With LDA, we obtain for SrP (space group P6$_{3}$/mmc) (starting from the wurtzite structure) (remark: doubtful: it includes the strain energy of another functional's geometry) a ΔE relative to C2/m of 443.1 meV/atom.

Calculations on cubic diamond (carbon) with LDA (remark: doubtful: it includes the strain energy of another functional's geometry) yield a ΔE relative to C2/m of -228.8 meV/atom.

Calculations on fluorite-type silica with RPA@r²SCAN yield a ΔE relative to C2/m of 1138 meV/atom.

Calculations on Cs$_{3}$RhF$_{6}$ (space group R$\bar{3}$) with GGA-PBEsol yield a ΔE relative to C2/m of 0.14 meV/atom.